Simulation summary

Q: What does rVV10 give for a freestanding sheet of alpha-ZrNCl (3L)?
A: The conduction band minimum below the vacuum level is 4.74 eV.

Q: What does r2SCAN give for a (11-20)-oriented PtNi2Si4 surface (R-3m, #166) (5.5 Å thick film) (remark: doubtful)?
A: The density of electronic states g(E) within roughly 0.2 eV on either side of the Fermi level is 0.280 states/eV per atom.

Task: estimate the HSE06 result for LiLuTe2 (P-3m1, #164).
Answer: calculated direct gap Eg,dir 2.726 eV and mh* (harmonic average over directions) 0.299 m_0

Q: What does PBEsol give for a (110)-oriented TaRhCuGa surface (F-43m, #216) (4.3 Å thick film)?
A: The E_vac − EF is 4.54 eV.

Q: What does vdW-DF3-opt2 give for a (110)-oriented Zr8N3O2 surface (C2/m, #12) (11.0 Å thick film) (remark: doubtful: it includes the strain energy of another functional's geometry)?
A: The surface energy σ is 2.04 J/m2.

Q: What does PBEsol give for ordered Na0.5Li0.5In0.5Ga0.5S2 (I-4, #82)?
A: The incompressibility is 40 GPa.

Task: estimate the PET-OMat-S (machine-learned potential) result for a neutral Pt vacancy in IrPtSi (F-43m, #216) (48-atom supercell, referenced to the pure elements).
Answer: formation energy 2.43 eV

Q: What does r2SCAN give for a (110)-oriented MgLaYAl surface (F-43m, #216) (7.9 Å thick film)?
A: The surface energy σ is 1.02 J/m2.

Q: What does r2SCAN give for a (100)-oriented rutile VO2 surface (P4_2/mnm, #136) (11.3 Å thick film)?
A: The mean NN distance is 1.849 Å, the distance between the top and bottom atomic planes of the slab is 11.04 Å and the minimum atomic pair distance r_min is 1.739 Å.

Task: estimate the HSE06 result for SrLaPt2P2 (P-3m1, #164).
Answer: density of electronic states g(E) within roughly 0.4 eV on either side of the Fermi level 0.207 states/eV per atom

Q: What does rev-vdW-DF2 give for a (110)-oriented VIr2Zn surface (P4/mmm, #123) (3.9 Å thick film)?
A: The E_vac − EF is 5.13 eV.

Task: estimate the PBEsol result for a Si-for-P substitution (site 4 of 8) in TlP5 (Pmc2_1, #26) (sublattice concentration 1/20).
Answer: ΔE_sub 0.99 eV

Q: What does HISS give for the (0001) surface of Ir2Pt (P-3m1) (20.0 Å film)?
A: The density of electronic states g(E) within roughly 0.2 eV on either side of the Fermi level is 0.814 states/eV per atom.

Task: estimate the r²SCAN+SOC result for a (100)-oriented BaAuSn3 surface (I4mm, #107) (10.0 Å thick film).
Answer: E_vac − EF 3.75 eV

Task: estimate the SevenNet-l3i5 (machine-learned potential) result for PtPd3Cu3 (R-3).
Answer: incompressibility 185 GPa

Q: What does r2SCAN give for a neutral Sc vacancy (site 1 of 2) in Sc3TiN4 (Cmmm, #65) (32-atom supercell, referenced to the pure elements)?
A: The formation energy is 4.79 eV.

Q: What does r2SCAN give for In substituting for Rh in Sr3RhN3 (P63/m) (1 in 4)?
A: The a is 7.702 Å, the lattice parameter c is 5.343 Å, the mean dopant–neighbour distance over the 3 closest atoms is 2.103 Å and the change in average atomic volume is 1.833 %.

Q: What does r2SCAN give for scheelite-type ScVO4 (I4_1/a, #88)?
A: The a is 4.851 Å and the lattice parameter c is 10.62 Å.

Task: estimate the r²SCAN+D4 result for a Bi-for-Te substitution (site 5 of 5) in ordered ZnSe0.375Te0.625 (Cm, #8) (20% Bi substitution).
Answer: calculated electronic gap between occupied and empty levels 0.000 eV

Q: What does HSE06 give for Pb substituting for Hf in CrHfCN (P4/mmm) (1 in 8)?
A: The ΔE_sub is 8.45 eV.

Q: What does PBEsol give for a neutral O interstitial defect in ZrNb5N6 (R32, #155) (48-atom supercell, referenced to the pure elements)?
A: The formation energy is 0.88 eV.

Q: What does r2SCAN give for the (010) surface of TaV5C6 (C2/m) (13.3 Å film)?
A: The mean NN distance is 2.028 Å, the distance between the top and bottom atomic planes of the slab is 11.98 Å and the minimum atomic pair distance r_min is 1.939 Å.

Task: estimate the optB88-vdW result for 211 MAX phase Cr2AlC.
Answer: density of electronic states g(E) within roughly 0.4 eV on either side of the Fermi level 0.865 states/eV per atom

Task: estimate the HSE06 result for ZnIr2Sn2 (P-3m1, #164).
Answer: density of electronic states g(E) within roughly 0.4 eV on either side of the Fermi level 0.307 states/eV per atom